Calculated properties

NaSnSb in P6_3mc, #186 was studied in r2SCAN+rVV10, where its formation energy equals -0.31 eV/atom.
Within r²SCAN, Sc8Ru2Au in Imm2 is found to have a formation energy of -0.46 eV/atom.
Hf2TaGa2 in P4/mbm, #127 was studied in r²SCAN, where its formation energy equals -0.47 eV/atom.
Within r²SCAN, Mg7In12Sn in R-3, #148 is found to have a formation energy of -0.06 eV/atom.
Within r²SCAN, Li3Mg2SbS6 in C2/m, #12 is found to have a formation energy of -1.21 eV/atom.
CaLaY2 in R3m, #160 was studied in r²SCAN, where its formation energy equals 0.06 eV/atom.
V6SiP in Pm-3, #200 was studied in r²SCAN, where its formation energy equals -0.62 eV/atom.
Within r²SCAN, La2NiPt4Ga3 in P-4m2, #115 is found to have a formation energy of -0.96 eV/atom.
Na2TlYCl6 in R-3, #148 was studied in r2SCAN+rVV10, where its formation energy equals -2.15 eV/atom.
Within r2SCAN+rVV10, Rb3TaCl7 in P4/mbm, #127 is found to have a formation energy of -2.00 eV/atom.
Within r2SCAN+U, RbNi(CO3)2 in C2/c, #15 is found to have a formation energy of -1.49 eV/atom.
Within r²SCAN, Na8PbO6 in R-3, #148 is found to have a formation energy of -1.39 eV/atom.
Within r²SCAN, FePt5 in Amm2, #38 is found to have a formation energy of -0.13 eV/atom.
In2Sn3Bi2 in Pnnm was studied in r2SCAN+rVV10, where its formation energy equals 0.12 eV/atom.
Sr2GaIrO6 in C2/m, #12 was studied in r²SCAN, where its formation energy equals -2.14 eV/atom.
Cu2Cr3SbS8 in R-3m, #166 was studied in r²SCAN, where its formation energy equals -0.77 eV/atom.
Within r2SCAN+U+rVV10, NaTlFe2I8 in C2/m, #12 is found to have a formation energy of -0.50 eV/atom.
LiAg2PdBr6 in P1, #1 was studied in r2SCAN+rVV10, where its formation energy equals -0.61 eV/atom.
BaTe2 in C2/c, #15 was studied in r2SCAN+rVV10, where its formation energy equals -1.40 eV/atom.
Within r²SCAN, La6PaO12 in R-3, #148 is found to have a formation energy of -3.67 eV/atom.
Within r2SCAN+rVV10, Tl2CaPaS4 in P2/m, #10 is found to have a formation energy of -1.50 eV/atom.
Within r2SCAN+rVV10, K2Sc2HfTe6 in C2/m, #12 is found to have a formation energy of -1.34 eV/atom.
Ca2Ni4As3P in P-4m2, #115 was studied in r²SCAN, where its formation energy equals -0.75 eV/atom.
Within r²SCAN, Ag7SeF5 in Cmcm is found to have a formation energy of -0.93 eV/atom.
Within r2SCAN+rVV10, Na2U2SnSe6 in C2/m, #12 is found to have a formation energy of -1.31 eV/atom.
Within r²SCAN, Ti5Ni4Ru in P4/mmm, #123 is found to have a formation energy of -0.42 eV/atom.
Within r²SCAN, Hf3Ti2Zn in Cmmm, #65 is found to have a formation energy of -0.02 eV/atom.
Within r²SCAN, La5MgGa4 in P4/mmm, #123 is found to have a formation energy of -0.52 eV/atom.
Within r²SCAN, Y3ZrFe8 in R3m is found to have a formation energy of -0.02 eV/atom.
SbP4O12 in P2_1, #4 was studied in r²SCAN, where its formation energy equals -2.02 eV/atom.
Within r²SCAN, Sc2Ir3Ga in P-3m1, #164 is found to have a formation energy of -0.94 eV/atom.
Rb2UF8 in Imm2, #44 was studied in r²SCAN, where its formation energy equals -3.41 eV/atom.